Task: estimate the DFT-r2SCAN result for a Si dangling bond (backed by two Si and one Ge, a model of the Pb1 centre) with added H near the interface of SiO2 on Si0.5Ge0.5(001) strained to the silicon lattice (depth in Si0.5Ge0.5 = 1.0 Å, relative to interface 1) (remark: one site in one model; a lower structure may be missing; the same calculation in HSE06 missed its lab check).
Answer: energy required to remove the H atom to a free neutral atom at fixed defect charge 0 3.33 eV, H binding energy Eb (free-atom reference, EF at the Si0.5Ge0.5 VBM, positive = bound) 3.33 eV, energy cost of removing the bound H as a free atom with EF at mid-gap of Si0.5Ge0.5 3.33 eV and BE w.r.t. free H atom (positive = bound, EF at Si0.5Ge0.5 CB edge) 3.22 eV

Q: What does PBE0-D3(BJ)//ωB97X-D3(BJ) give for the homogeneous gas-phase protolytic reaction between BH2Br and H2 producing BH3 and HBr (remark: the same calculation in ωB97M-V missed its lab check on activation energies; the saddle lies below the separated products)?
A: The Δ‡H at 298 K (singlet PES, referenced to separated reactants) is 72.5 kJ/mol.

Q: What does RPBE on r2SCAN geometries give for vacancy-assisted Os migration in cubic TiC (titanium monocarbide) in Fm-3m, cubic (replacing carbon, with a carbon-site vacancy as its partner) (remark: the same calculation in r2SCAN missed its lab check; an upper bound)?
A: The diffusion activation energy at constant vacancy concentration is 0.98 eV.

Q: What does RPBE give for a single Ta adatom at a close-packed step of Ir(100) (remark: the same calculation in r2SCAN+rVV10 missed its lab check on metal adatoms)?
A: The adsorption energy of the adatom attached to the step from the lower terrace, free-atom reference (negative = bound) is -8.885 eV.

Task: estimate the G0W0@ωB97X-D3(BJ)//ωB97X-D3(BJ) result for gaseous Si(NMe2)2 (name: bis(dimethylamido)silicon).
Answer: electron binding energy of occupied level 1, numbered downward from the highest with degenerate levels taken together 8.0 eV, electron binding energy of occupied level 2, numbered downward from the highest with degenerate levels taken together 8.9 eV, electron binding energy of occupied level 3, numbered downward from the highest with degenerate levels taken together 9.5 eV, electron binding energy of occupied level 4, numbered downward from the highest with degenerate levels taken together 12.2 eV, electron binding energy of occupied level 5, numbered downward from the highest with degenerate levels taken together 13.1 eV and electron binding energy of occupied level 6, numbered downward from the highest with degenerate levels taken together 13.9 eV

Task: estimate the PBEsol on rescaled r2SCAN geometries result for an interstitial B atom (B_i) in cubic PtAl2 (platinum dialuminide) in Fm-3m, cubic (most stable, B-for-Pt kick-out, B surrounded by 8 Al, host Pt relaxed off lattice sites, μ_B from B2H6 with loss of H2) (remark: not checked against measurements; the lowest interstitial has a host atom off its site, which may take a high barrier to reach; in the undisturbed crystal it would dissolve less, bind to vacancies much more strongly and perhaps move faster).
Answer: solution energy E_sol excluding zero-point energy 1.34 eV and solution energy with zero-point vibrational energy (ZPVE) evaluated at the r2SCAN level 0.97 eV

Task: estimate the HISS result for the vacancy-Mg pair (V_O–Mg_Hf) in ordered Hf0.5Zr0.5O2 in Pc, monoclinic (2Hf+1Zr-coordinated O site (mean 2.11 Å), net spin polarization 1 μB in the +1 charge state and 0 μB in the 0 charge state) (remark: one charge is never the lowest (negative U); the host also self-traps holes; such values missed their lab check).
Answer: vertical photoionisation energy for hole release from charge state +1 2.84 eV

Task: estimate the RPBE result for diffusion of the pair of substitutional Ti and a vacancy on Ni sites along the Σ5 (310)[001] symmetric tilt grain boundary in CsCl-type NiAl (remark: not checked against measurements; a lower path may exist).
Answer: energy barrier to migration along [001] 1.71 eV

Task: estimate the HSE06-D3(BJ)//r2SCAN+rVV10 result for the reaction Ni* + F* + Ga(NMe2)3(g) → Ni(NMe2)* + GaF(NMe2)2(g) at a top Ni atom (originally bonded to 5 F) on (110)-oriented NiF2 surface (surface unit cell of 1.20 nm²) (remark: not checked against measurements).
Answer: ligand uptake energy (negative = exothermic) 0.80 eV

Task: estimate the DFT-r2SCAN result for an O vacancy holding one H in amorphous In-W oxide (In:W = 5:1) (charge +1, with H bonded to In at 1.96 Å, In at 2.03 Å, In at 2.25 Å, and 2.56 Å from the nearest O) (remark: a learned potential made the glass; this method's wavenumbers just missed their lab check).
Answer: ω_max of H (harmonic) 1220 cm-1 and Bader charge of H -0.49 e

Task: estimate the r2SCAN+rVV10 result for the etch step (*GeH)(*Si)2Si(OH) + HF(g) + HF(g) → (*Si)2SiF(OH) + *GeH2 + HF(g) (HF breaking the Si-Ge dimer bond, with a second HF as the proton's relay) on OH/H-terminated Si0.5Ge0.5(100) (OH on Si and H on Ge in each dimer, alternating sides of the row) (initial coordination shell of Si: O at 1.66 Å, two Si at 2.35 and 2.36 Å, Ge at 2.47 Å, rupture of the 2.47 Å bond, supercell area 1.22 nm²) (remark: this method missed its lab check on barriers; a higher saddle may lie on the way; one random arrangement of the alloy).
Answer: energy barrier from the adsorbed reactants to the transition state 1.55 eV, saddle-point energy relative to the separated-reactant asymptote 0.09 eV and reverse activation barrier with respect to the adsorbed final state 2.07 eV

Task: estimate the PBE0-D3(BJ) on r2SCAN+rVV10 geometries result for the reaction Si-N + CH3OH → Si-OCH3 + H-N of one molecule with one Si-N bond in amorphous SiOCN with 11% H (modelled as Si40O40N18C10H14) (at one 1.74 Å bond picked as typical, with the attacked Si bonded to 2 O and 2 N, and the leaving N to 3 Si at angles of 107° and 124° to the bond) (remark: barely checked against measurements; the glass is a bond-switching model; probably about 0.2 eV too low, to judge by coupled cluster on molecules).
Answer: transition state energy ETS (referenced to the free gas and pristine glass) 1.79 eV and E_act with respect to the molecule's most favorable state next to the bond 2.52 eV

Q: What does r2SCAN+rVV10 give for antipolar orthorhombic (Pbca) Hf0.5Zr0.5O2 doped with 3.12 cat.% Ba, charge-compensated by oxygen vacancies on 1.56% of the O sites (coherent with the (001) plane of the polar phase at -2% biaxial strain, in its own most stable orientation, one SQS supercell (Zr16Hf15BaO63))?
A: The mean Bader charge on Ba atoms is 1.54 e, the mean Bader charge on Hf atoms is 2.72 e, the mean Bader charge on Zr atoms is 2.68 e and the mean Bader charge on O atoms is -1.35 e.

Task: estimate the HSE06 on r2SCAN+rVV10 geometries result for an unsupported 8-cation-layer (101) slab cleaved from ferroelectric o-HfO2 (Pca21) (c-axis polarization, substitution of 2 F for one O on both sides of the slab (1 per side, cell area 36 Å²)) (remark: not checked against measurements; the bare film is only metastable; it may have no barrier to the lower form; only metastable).
Answer: ionization energy shift with respect to the bare film (referenced to the bulk band edge, average of both faces) 1.94 eV

Task: estimate the PBEsol on HSE06 geometries result for Ag on Al's site in wurtzite AlN in P63mc (charge +1, spin 3/2, about C3v symmetry, nucleus: Al with 4 N at 1.87 to 1.90 Å, 3.13 Å from the atom with the most spin, mean of 3 alike).
Answer: aluminum-27 nuclear quadrupole coupling eQV_zz/h 4.67 MHz and Voronoi spin population of the atom 0.005 electrons

Task: estimate the r2SCAN+rVV10 result for polar orthorhombic ZrO2 (space group 29) with cation-site La at 12.5% and compensating O vacancies on 3.12% of the O sublattice (coherent with the (111) plane of the polar phase at 0% biaxial strain, in its own most stable orientation, one SQS supercell (Zr28La4O62)) (remark: not checked against measurements; the best-oriented polar phase is strongly distorted).
Answer: smallest pseudocubic lattice constant 5.144 Å, second-longest pseudocubic lattice parameter 5.201 Å and maximum pseudocubic lattice parameter 5.271 Å

Q: What does DFT-HSE06 give for an O atom (bonded to 3 Si at 1.71 to 1.90 Å; 2.3 Å from the defect's centre; 0.5 Å into the 4H-SiC from the interface) at a Si vacancy (charge +2; 2.2 Å into the 4H-SiC from the interface) in a stack of SiO2 film on (11-20)-oriented 4H-SiC (remark: one small model of the interface; includes a wider rearrangement of the stack; atoms move off their sites)?
A: The O IAO charge (ground state) is -0.82 e.

Task: estimate the DFT-r2SCAN result for Ni3Sn4 in C2/m (Ni3Sn4-type structure, axes b < c < a, β = 105°, in shear on (100) along [010], other stresses relaxed).
Answer: relative change in shear-plane spacing at 21% shear strain 0.8 %, relative change in shear-plane spacing at 24.5% shear strain 1.6 %, relative change in shear-plane spacing at 26.2% shear strain 2.4 % and relative change in shear-plane spacing at 28% shear strain 6.1 %

Task: estimate the optB88-vdW on rev-vdW-DF2 geometries result for an ordered monolayer of the phosphonic acid C10H6F17O3P (R-PO(OH)2 → RPO3H* + H*, R = 1H,1H,2H,2H-perfluorodecyl, H* on a surface anion) on clean hexagonal La2O3(0001) slab (remark: this kind of calculation missed its lab check; at one density or more, protons moved, so the layer isn't quite the equation's product; at one density or more, includes a rearrangement of the surface).
Answer: molecular areal density of lowest energy per molecule (candidates 2.49, 2.99 and 3.74) 2.99 molecules/nm²

Q: What does B3LYP-D4/C-PCM give for TS3 for Zr–O bond cleavage in Zr(OH)3-OZr(OH)3 (ZrO2 cluster model) by aqueous HF2⁻ (1 further explicit water, etchant at 1 mol/L, a path on which the metal first binds the new group; at this point: H transfer)?
A: The Zr–O_LG distance (LG: leaving group) is 2.251 Å and the absolute value of the imaginary frequency is 1204 cm-1.

Task: estimate the DD-PBE0 on HSE06 geometries result for Pd replacing Al (Pd_Al) in α-aluminium oxide in R-3c, rhombohedral (charge 0, spin 1/2, about C1 symmetry, nucleus: O with 3 Al at 1.83 to 1.97 Å and 1 Pd at 1.98 Å, 1.98 Å from the atom with the most spin).
Answer: ¹⁷O A_iso -13.3 MHz, anisotropic part b of the ¹⁷O hyperfine interaction (A∥ = a_iso + 2b) -3.37 MHz, ¹⁷O CQ -4.77 MHz and Voronoi spin population of the atom 0.013 electrons

Q: What does r2SCAN ΔSCF give for an O atom (neighbours Ga at 1.91 Å (which has 5 O), Ga at 1.92 Å (4 O), Ga at 1.96 Å (4 O); 2.16 Å from the defect) at an O vacancy (charge +2; the missing O was bonded to 3 Ga; nearest metals Ga at 1.9 Å, Ga at 2.4 Å, Ga at 2.7 Å, Ga at 3.0 Å and Ga at 3.2 Å) in amorphous Ga2O3 (remark: not checked against measurements; a learned potential made the glass; without the cell's charged background, about 0.2 eV higher per unit of positive charge)?
A: The O 1s XPS binding energy shift vs. the mean over O atoms in the defect-free film is 0.67 eV.

Task: estimate the DFT-r2SCAN result for W replacing Si (W_Si) in cubic RuSi (ruthenium monosilicide) in Pm-3m, cubic (remark: not checked against measurements; may not be converged with the cell's size).
Answer: defect formation energy of dissolved W, chemical potentials fixed by bulk W and bulk Si 2.83 eV

Q: What does transition-state theory on r2SCAN+rVV10 give for the ligand transfer F* + SiCl4 → Cl* + SiFCl3, which hands Cl to a top In atom (originally bonded to 6 F; already with 2 Cl in place of as many F) on (01-12)-oriented InF3 surface (surface unit cell of 1.17 nm²) (remark: this method missed its lab check on barriers; a higher saddle may lie on the way; the saddle covers only a later part of the step)?
A: The base-10 logarithm of the forward rate per unoccupied site in s⁻¹, from the gas at 1 Torr, 150 °C is -10.0, the base-10 logarithm of the forward rate per unoccupied site in s⁻¹, from the gas at 1 Torr, 250 °C is -7.9, the base-10 logarithm of the forward rate per unoccupied site in s⁻¹, from the gas at 1 Torr, 350 °C is -6.4, the log10 of the unimolecular rate constant in s⁻¹ at 150 °C, adsorbed state to transition state is -3.4, the log10 of the unimolecular rate constant in s⁻¹ at 250 °C, adsorbed state to transition state is -0.3 and the log10 of the unimolecular rate constant in s⁻¹ at 350 °C, adsorbed state to transition state is 1.8.

Task: estimate the DFT-PBEsol result for a single adatom of Mo on Al(111) with one quarter of its top-layer sites taken by W (remark: the same calculation in r2SCAN+rVV10 missed its lab check on metal adatoms; the adatom is partly embedded, or the surface buckles under it; the added element's arrangement is assumed).
Answer: adsorption energy relative to the free atom (negative = bound) -5.205 eV

Q: What does HISS give for regular Hf–O bond near the interface between amorphous SiO2 and amorphous HfO2 on top of it (0.9 Å into the amorphous HfO2 from interface 2, total charge 0, reaction: Hf-O + H2 → Hf-H + H-O) (remark: one path at one site in one model; the bonds that change differ from those named; not checked against measurements)?
A: The EIS relative to neutral site + H2(g) is 0.49 eV, the ETS relative to neutral site + H2(g) is 1.91 eV and the energy change from the isolated neutral site and gaseous H2 to the final state is 1.33 eV.

Q: What does PBEsol ΔSCF on r2SCAN geometries give for the F-Sc pair (F_i–Sc_Si) in 4H-carborundum (4H polytype, charge 0, on the C site with 4 Si at 1.89 Å and the Si site with 4 C at 1.88 to 1.89 Å, atom: F with 1 C at 1.43 Å and 1 Sc at 1.87 Å, part of the defect) (remark: such values missed their lab check, which had only other elements)?
A: The ΔEB(F 1s) relative to F_C (q = +1) is -0.49 eV.

Task: estimate the DFT-r2SCAN result for Ti at the Rh(111)/TaN(0001) coincidence interface with N-terminated WC-type TaN (most stable solute position, Γ = 1/1.00 atoms/nm², 16:13 interface supercell, twisted by 13.9°, TaN lattice strained 1.5% and 1.5%) (remark: an idealized interface, with no sites tried inside the TaN).
Answer: solute-to-nearest-N distance for the Ti solute 2.02 Å, solute-to-nearest-Rh distance for the Ti solute 2.62 Å, Bader charge of the Ti solute 1.71 e and Ti solute Voronoi volume 12.3 Å³

Q: What does DFT-r2SCAN give for a free-standing (111) nanofilm (thickness 3.1 nm) of cubic Cu (copper) in Fm-3m, cubic (15 layers of atoms, upper face decorated with ordered oxygen adatoms at an areal density of 9 nm⁻²) (remark: this method missed its lab check on elements' work functions; magnetic here, unlike the bulk, perhaps spuriously)?
A: The work function Φ averaged over both faces is 5.80 eV.

Q: What does r2SCAN+rVV10 give for the band of the O-H stretch of hydrogen-bonded OH bonded to two Zr (one mode per cell) at the reacting site before the step O-H* + O-HfCl3* → (O)2HfCl2* + HCl (earlier: HfCl4 binds at O-H and loses Cl as HCl) on hydroxylated m-ZrO2(-111) (4.5 μ-OH per nm²) (1.3 nm² supercell) (remark: such values missed their lab check in r2SCAN+rVV10; rough for a hydrogen-bonded group)?
A: The anharmonic wavenumber estimated from a Morse potential is 3422 cm-1.

Q: What does r2SCAN+rVV10 on rescaled rev-vdW-DF2 geometries give for subsurface interstitial N under the Si-terminated IrSi(011) surface (axes b < a < c, the most weakly bound atom of an adsorbed layer of 5.1 N atoms/nm² (4 per cell), with the others left on the surface, most stable site up to 2.15 Å deep) (remark: the same calculation in rev-vdW-DF2 missed its lab check on pure metals; the layer reconstructs the surface, and other reconstructions may be lower; a whole plane shifted sideways, so it may depend on the slab's size; metastable, as a structure with another adatom moved lies lower; reference state: metastable, as a structure with two adatoms bonded lies lower)?
A: The energy relative to the adsorbed state N* is 1.09 eV.

Task: estimate the ωB97X-D3(BJ) result for the homogeneous gas-phase protolytic reaction between SiHCl2CH3 and HCl producing SiHCl3 and CH4.
Answer: R_Si–C (reacting bond in reactant 1) 1.85 Å, Mayer bond order of the first reactant's reacting silicon–carbon bond 1.15, Si Hirshfeld charge (first reactant) 0.36 e, length of the hydrogen–chlorine bond that reacts in the second reactant 1.28 Å and H–Cl Mayer bond order in the second reactant (reacting bond) 0.99